Computed values

La₂CuNiRu₂Ge₄ (C222) was studied in r²SCAN, where its Cu–neighbour distance averaged over the 4 closest atoms equals 2.458 Å.
Within HSE, Cs4CuAgNb2S8 (F222) is found to have a Cu–neighbour distance averaged over the 4 closest atoms of 2.379 Å.
Within GGA-PBEsol, Cu₃AgZn₂Zr₂Se₈ (C2) is found to have a Cu–neighbour distance averaged over the 4 closest atoms of 2.399 Å and an Ag–neighbour distance averaged over the 4 closest atoms of 2.608 Å.
CuTi₂Si₂ (C2/m) was studied in r²SCAN, where its Cu–neighbour distance averaged over the 4 closest atoms equals 2.305 Å.
CuAg3Cd2Sn2Se8 (C2) was studied in GGA-PBEsol, where its Cu–neighbour distance averaged over the 4 closest atoms equals 2.398 Å and its Ag–neighbour distance averaged over the 4 closest atoms equals 2.590 Å.
Within HSE, Cu₃AgZn₂Si₂S₈ (C2) is found to have a Cu–neighbour distance averaged over the 4 closest atoms of 2.357 Å and an Ag–neighbour distance averaged over the 4 closest atoms of 2.490 Å.
Within GGA-PBEsol, CuAg₃Cd₂Ge₂Te₈ (C2) is found to have a Cu–neighbour distance averaged over the 4 closest atoms of 2.551 Å and an Ag–neighbour distance averaged over the 4 closest atoms of 2.716 Å.
CuAg₃Zn₂Si₂Te₈ (C2) was studied in GGA-PBEsol, where its Cu–neighbour distance averaged over the 4 closest atoms equals 2.550 Å and its Ag–neighbour distance averaged over the 4 closest atoms equals 2.705 Å.
Cu₂BiF₈ (C2/m) was studied in rev-vdW-DF2, where its Cu–neighbour distance averaged over the 4 closest atoms equals 1.906 Å.
CuAg₃Zn₂Zr₂Se₈ (C2) was studied in GGA-PBEsol, where its Cu–neighbour distance averaged over the 4 closest atoms equals 2.382 Å and its Ag–neighbour distance averaged over the 4 closest atoms equals 2.606 Å.